Simulation summary

CoAuSi2 (Pmn2_1) / DFT-PBE / volume 14.3 Å^3/atom
ordered Cd0.5Zn0.5S (P3m1), neutral vacancy on the S sublattice (next to 3 Cd and 1 Zn), 36-atom cell, chemical potentials of the pure elements / PET-OMat-S (machine-learned potential) / defect formation enthalpy ΔH_f 1.97 eV